Calculations on ZrV2SSe5 (P3m1) (-1.2% biaxial strain in the (0001) plane) with DFT-r2SCAN yield a density of states within about 0.2 eV of the Fermi level of 0.397 states/eV per atom, a spin polarisation near the Fermi level of 66.87 % and a largest spin moment on one atom of 1.340 μB. Calculations on BaSrTi2O6 (R3m) (-1% biaxial strain in the (0001) plane) with rigid-ion Morse (force field) (remark: doubtful) yield a volume of 12 Å³ per atom. Calculations on MnCo4Ni3 (P-4m2) with MACE-MPA-0 (machine-learned potential) yield a lowest optical phonon at the zone centre (negative if imaginary) of 138.6 cm⁻¹. Calculations on Zn6As3BrCl2 (P31m) (keeping the Zn6P3BrCl2 lattice) with PBE+D3(BJ) yield a density of states within about 0.4 eV of the Fermi level of 0.102 states/eV per atom. Calculations on K3LiMn2F8 (P-3m1) with DFT-r2SCAN yield a largest spin moment on one atom of 4.520 μB. With DFT-PBEsol, we obtain for La3TiAl2O9 (P4/mmm) (+1% biaxial strain parallel to (001)) a net magnetic moment of 0.0 μB per atom. Calculations on Sc2GaN3 (P63/mmc) with DFT-r2SCAN yield a computed smallest direct gap of 1.866 eV. Calculations on LaTiNS2 (I212121) with DFT-PBEsol (remark: doubtful: the gap is so narrow that the bands may be crossed or inverted) yield a computed smallest direct gap of 0.440 eV.